Simulation summary

| compound | symmetry | system | functional | remark | result |
|---|---|---|---|---|---|
| Sc3Hf2Sn3 | Pnma, no. 62 | (011) face | r2SCAN | on (011), next to Hf and Sc | barrier to splitting adsorbed CH4 in r2SCAN 0.67 eV; barrier to splitting gaseous CH4 in r2SCAN 0.41 eV; transition-state energy for splitting CH4 in r2SCAN 0.41 eV |
| FeCr2S4 (iron chromium sulfide) | C2/m, no. 12 | (20-1) face | r2SCAN | on (20−1), C next to Cr, H to S | barrier to splitting adsorbed CH4 in r2SCAN 1.67 eV; barrier to splitting gaseous CH4 in r2SCAN 1.56 eV; energy of CH4's fragments side by side in r2SCAN 1.15 eV; transition-state energy for splitting CH4 in r2SCAN 1.56 eV |
| Li3IrPd4Cd4In4 | P4/mmm, no. 123 | (001) face | r2SCAN | on the LiPd side of (001), next to Pd | barrier to splitting adsorbed CH4 in r2SCAN 1.60 eV; barrier to splitting gaseous CH4 in r2SCAN 1.48 eV; transition-state energy for splitting CH4 in r2SCAN 1.48 eV |